r2SCAN run on 4H-SiC, substitutional yttrium on the carbon site, 4H, C k site, +3 charge state, off-center Y, resembling a vacancy–interstitial pair finished: shortest Y–Si distance among the neighbors of Y and of its initial site = 2.36 angstrom, longitudinal spring constant between yttrium and its nearest silicon atom among the neighbors of its relaxed and initial positions = 14.9 eV/Å², distance r(Y–Si) to the 2nd nearest of the Si atoms adjacent to Y or to its site before relaxation = 2.38 angstrom, spring constant for stretching between yttrium and the 2nd closest silicon atom adjacent to it or to its initial position = 16.8 eV/Å², yttrium–carbon separation (2 closest C atoms neighbouring Y or its initial position) = 2.43 angstrom, Y–C bond-stretching force constant k (2 closest C among the neighbours of Y and of its original site) = 5.8 eV/Å²